Calculated properties

ωB97M-V without VV10//ωB97X-D3(BJ) predicts that gaseous GeF4 (name: germanium tetrafluoride) has a molecular dipole moment of 0.00 D.
DFT-r2SCAN predicts that an In atom (bonded to 5 O; 3.75 Å from the defect) at an O vacancy (charge 0; the missing O was bonded to 1 In and 2 Ga; nearest metals Ga at 1.5 Å, In at 1.7 Å, Ga at 2.5 Å, Zn at 3.3 Å and In at 3.4 Å) in underdense amorphous InGaZnO4 of density 5.53 g/cm³ (remark: not checked against measurements; a learned potential made the glass; with the core hole its sign may differ) has a ΔE_B(In 1s, initial state) with respect to the pristine-film In average of -0.13 eV and an In 1s BE shift (initial state only, same atom, defective minus pristine) of 0.16 eV.
DFT-r2SCAN gives interstitial O in a stack of orthorhombic Hf0.5Zr0.5O2 between W(001) electrodes (1.9 Å from the electrode's outer plane at interface 1, 7.5×10¹³ per cm²) (remark: one site in one model; not checked against measurements) a formation energy with the electron reservoir at the electrode Fermi level and O2 molecules as the atomic reservoir of -5.08 eV.
transition-state theory on ωB97M-V//r²SCAN+rVV10 predicts that the reaction WCl5 → WCl4* + Cl* on amorphous HfO2 with 6.7 OH per 100 Å² of surface (1.19 nm² slab cell, gas phase at 10 Pa) (remark: r2SCAN+rVV10 missed its lab check on sticking probabilities; a higher saddle may lie on the way; one patch of a glass that a learned potential made; other bonds change too) has a log10 k_r (reverse reaction, k_r in s⁻¹) at 250 °C of 2.7.
optB88-vdW//r²SCAN+rVV10 gives the reaction MoCp2H2 → MoH2(C5H5)* + C5H5* (MoCp2H2 = bis(cyclopentadienyl)dihydridomolybdenum) at a full inhibitor layer of bis(dimethylamino)dimethylsilane (bound by SiMe2(NMe2)2 → SiC4H12N* + C2H6N*; 1.1 per nm²), less one molecule per cell, on clean (100)-oriented TiN surface (1.78 nm² periodic slab model) (remark: not checked against measurements; a spectator ligand has slipped on or left its metal; an unconfirmed saddle; its electronic state is in doubt) a saddle-point energy relative to the isolated reactants of -0.47 eV, an E_a from the adsorbed state of 1.50 eV and a ΔE‡ shift of the TS level by the inhibitor (inhibited − uninhibited, best site on each) of 1.48 eV.
HSE06 on r²SCAN geometries predicts that an O atom (neighbours Ga at 1.86 Å (which has 4 O), Zn at 2.05 Å (4 O), Zn at 2.10 Å (5 O), Ga at 2.14 Å (5 O); 5.52 Å from the defect) at an O vacancy holding one H (charge 0; as H on metal; the missing O was bonded to 2 Ga; nearest metals Ga at 1.8 Å, Ga at 2.5 Å, Zn at 2.7 Å, Ga at 2.8 Å and Zn at 3.0 Å) in a-In–Ga–Zn–O with cation ratio In:Ga:Zn = 1:4:1 (remark: a learned potential made the glass; this form is never the stable one in HSE06) has a local s spin magnetization inside the PAW sphere of 0.007 electrons and a l = 1 projected spin population in the atom's PAW augmentation sphere of 0.070 electrons.
r²SCAN+rVV10 predicts that Bi_6 cluster adsorbed on Ta(110) (most favorable adsorption geometry found, cluster unreacted with the surface) (remark: this method missed its lab check; a larger cell may hold a lower, longer shape) has an island binding energy per atom with respect to well-separated adatoms (> 0 if bound) of 0.01 eV, an energy to remove one atom from the cluster as an isolated adatom of -0.14 eV, a mean adsorption energy per atom relative to free atoms (positive = exothermic) of 4.25 eV, a fragmentation energy into adsorbed clusters of 4 and 2 atoms of -0.23 eV and a fragmentation energy into adsorbed clusters of 3 and 3 atoms of -0.26 eV.
scalar-relativistic CCSD(T) predicts that a free pair of neutral rhodium atoms (lowest-lying state found, central collision (b = 0), energy in the centre-of-mass frame) (remark: not checked against measurements) has a minimum interatomic separation R_min in a collision at 3000 eV of 0.4946 Å.